Computed values

amorphous TiO2 surface with an OH density of 4.1 nm⁻², MoO2Cl2 adsorbed on a full inhibitor layer of acetylacetone (enol) (bound by Hacac + OH* → C5H7O2* + H2O; 2.0 per nm²), less one molecule per cell,, 1.46 nm² supercell by transition-state theory on optB88-vdW//r2SCAN+rVV10 (remark: not checked against measurements; a better pose may have been missed; one patch of a glass that a learned potential made; with estimated vibrations) -> Arrhenius activation energy of molecular desorption (400 °C) 1.06 eV, log10 of the rate constant of molecular desorption in s⁻¹ (250 °C) 6.9, log10 of the rate constant of molecular desorption in s⁻¹ (400 °C) 9.2, log10 of the rate constant of molecular desorption in s⁻¹ (550 °C) 10.6
MoSi2 (I4/mmm), C11b structure, uniaxial compression along [110], all other stress components relaxed by GGA-PBEsol (remark: past the first instability in r2SCAN) -> true compressive stress (at 16% compressive strain) 89.0 GPa, true compressive stress (at 17.2% compressive strain) 90.1 GPa, true compressive stress (at 17.6% compressive strain) 90.0 GPa, true compressive stress (at 18% compressive strain) 89.4 GPa, true compressive stress (at 18.5% compressive strain) 88.0 GPa, true compressive stress (at 19% compressive strain) 86.1 GPa